{"compound": "monoclinic HfO2", "space_group": "P21/c", "system": "interstitial B, net spin 0 μB at charge -1 and 1 μB at charge -2", "method": "r²SCAN", "remark": "one charge is never the lowest (negative U); from an extrapolated curve; such barriers missed their lab check, and real ones can be far lower", "classical e⁻ capture barrier (CCD curve crossing, q_initial = -1) [eV]": 0.23, "nonradiative electron capture barrier in the Marcus approximation, charge state -1 before capture [eV]": 0.23}
{"compound": "β-silicon nitride", "system": "B atom occupying a Si lattice site, net spin 1 μB at charge 0 and 0 μB at charge -1", "method": "HSE", "remark": "from an extrapolated curve; such barriers missed their lab check, and real ones can be far lower", "hole capture barrier E_b (classical, CCD, initial charge state q = -1) [eV]": 0.00, "hole capture barrier from Marcus theory (initial charge state -1) [eV]": 0.00}